Calculated properties

cubic Laves phase HfW2, substrate: Cu(111) by r2SCAN meta-GGA => epitaxial strain on Cu(111) (best simple match) 5.7 %, strain ε of the best symmetry-retaining coincidence lattice with Cu(111) 5.7 %, in-plane strain for the best simple symmetry-conserving match to the copper (111) substrate 5.7 %, smallest commensurate supercell area on Cu(111) with at most 2% strain 72 Å²